Simulation summary

formula  theory  remark  electronic energy change of the reaction, ΔE [eV]  Gibbs reaction energy at 200 °C, all gases at 1 bar each [eV]  Gibbs reaction energy at 300 °C, all gases at 1 bar each [eV]  Gibbs reaction energy at 400 °C, all gases at 1 bar each [eV]
the reaction MoI4(g) → Mo(s) + 4 I(g)  optB88-vdW//rev-vdW-DF2  this method missed its lab check, putting depositions too far uphill  5.58  4.23  3.94  3.66
reaction Ru(EtCp)2(g) + 5/2 (CH3)3CNH2(g) → Ru(s) + 43/4 C2H4(g) + 5/2 HCN(g)  rev-vdW-DF2  this method missed its lab check, putting depositions too far uphill  12.72  3.90  2.27  0.67
reaction Rh(CH2CHCHCH2)Cp(g) + 47/2 H2O2(g) → Rh(s) + 9 CO2(g) + 29 H2O(g)  optB88-vdW//rev-vdW-DF2  this method missed its lab check, putting depositions too far uphill  -73.84  -82.90  -84.71  -86.45